Computed values

* near-interfacial V_O defect containing 2 added H atoms, a-SiO2 on a-InGaZnO4, 0.3 Å into the amorphous SiO2 from interface 1: DFT (r2SCAN) (remark: one site in one model; the passivant doesn't stay bonded at the defect; its depth differs with its charge; the same calculation in HSE06 missed its lab check) ε(+4/+2) − E_VBM, a-InGaZnO4 0.51 eV
* V_O–N complex near the a-Al2O3/a-InGaZnO4 interface, 5.1 Å into the amorphous Al2O3 from interface 1: hybrid DFT (HSE06) (remark: one site in one model; this method missed its lab check) ε(+1/0) − E_VBM, a-InGaZnO4 1.61 eV, ε(0/-1) − E_VBM, a-InGaZnO4 2.15 eV
* O vacancy in the vicinity of the a-InGaZnO4/a-HfO2 interface, 6.3 Å into the amorphous InGaZnO4 from interface 1, at a site bonded to 2 Ga + 1 In: HISS (remark: one site in one model; a metastable level in HSE06; includes a wider rearrangement of the stack; not converged with the cell's size; the same calculation in HSE06 missed its lab check) ε(+1/0) − E_VBM, a-InGaZnO4 2.11 eV